Simulation summary

PET-OMAD-S (machine-learned potential) gives Sr4YSc7O16 (Pm) a mean atomic volume of 13 Å3/atom.

hybrid DFT (HSE06) predicts that ordered InP0.2Sb0.8 (#160) (-1.5% biaxial strain in the (0001) plane) has a mean atomic volume of 32 Å3/atom.

DFT (PBEsol) gives Cs2RbNbSe3Te (Cm) a mean atomic volume of 39 Å3/atom.

PET-MAD-S 1.6 (machine-learned potential) predicts that Ta2GaC (#160) has a mean atomic volume of 14 Å3/atom.

BEEF-vdW gives ordered Ga0.25Al0.75N (#160) (+2% biaxial strain in the (0001) plane) a mean atomic volume of 11 Å3/atom.

DFT-LDA gives ScNiGa5 (#123) a mean atomic volume of 15 Å3/atom.

GFN1-xTB (tight binding) predicts that Pb7CdTe8 (#47) has a mean atomic volume of 30 Å3/atom.

vdW-DF-cx gives ordered K2Te0.5Se0.5 (#123) a mean atomic volume of 41 Å3/atom.